r²SCAN gives Y2ZrP3 (I4/mmm) a volume of 21.2 Å³/atom.
PET-MAD-S 1.6 (machine-learned potential) predicts that Ti4AlC2S (P-6m2) has a volume of 13.2 Å³/atom.